DFT results

Calculations on the point defect Y_{Ga} in zinc-blende gallium(III) arsenide in F-43m, cubic (charge q = 0, n_def = 1×10²⁰ cm⁻³) with PBEsol (partly with r2SCAN force constants) + T-matrix and Boltzmann transport (remark: the same calculation in r2SCAN missed its lab check; from a small supercell, whose images affect the defect strongly) yield a lattice thermal conductivity at 200 K of 24.5 W/(m K), a lattice thermal conductivity at 400 K of 13.9 W/(m K) and a lattice thermal conductivity at 600 K of 9.78 W/(m K).

Calculations on a Zn atom (neighbours O at 1.97, 1.97 and 2.03 Å; H at 1.65 Å; nearest metal In at 2.93 Å; 1.65 Å from the defect) at interstitial H (charge -1; as H on metal; nearest metals Zn at 1.6 Å, In at 1.9 Å, In at 2.9 Å, Zn at 3.1 Å and In at 3.5 Å) in amorphous In-Zn oxide (In:Zn = 5:1) with r2SCAN ΔSCF (remark: not checked against measurements; a learned potential made the glass; usually not the lowest form at this charge; without the cell's charged background, about 0.2 eV higher per unit of positive charge) yield a core-level Zn 2p binding-energy shift (relative to its element's mean in the defect-free film) of 0.12 eV.

Calculations on Li2La2Ge3 in Cmcm, orthorhombic (after r2SCAN structural relaxation, unit cell with a < c < b) with r2SCAN + Boltzmann transport with a constant mean free path (remark: not checked against measurements) yield a transverse orbital magnetoresistance Δρ/ρ (averaged over three axes, with field times mean free path at 100 T nm) of 9.7 %, a transverse orbital magnetoresistance Δρ/ρ (averaged over three axes, with field times mean free path at 1000 T nm) of 240 %, a longitudinal orbital magnetoresistance Δρ/ρ (averaged over three axes, with field times mean free path at 100 T nm) of 4.3 % and a longitudinal orbital magnetoresistance Δρ/ρ (averaged over three axes, with field times mean free path at 1000 T nm) of 42 %.

Calculations on an O atom (bonded to 2 In and 1 Zn; 1.97 Å from the defect) at interstitial H (charge -1; as a hydroxyl; nearest metals Ga at 2.4 Å, In at 2.7 Å, In at 2.9 Å, Zn at 2.9 Å and In at 3.1 Å) in amorphous indium gallium zinc oxide with an atomic ratio of In:Ga:Zn = 2:1:1 with DFT-r2SCAN (remark: not checked against measurements; a learned potential made the glass; the structure isn't a minimum in HSE06; it may ionize in a larger cell; metals trap two of the electrons, and in HSE06 such forms are almost never as stable as charge +1; includes a lasting rearrangement of the glass; without the cell's charged background, about 0.2 eV higher per unit of positive charge; with the core hole its sign may differ) yield an initial-state O 1s binding-energy shift (relative to its element's mean in the defect-free film) of -0.23 eV and an initial-state O 1s binding-energy shift (relative to the same atom without the defect) of 0.09 eV.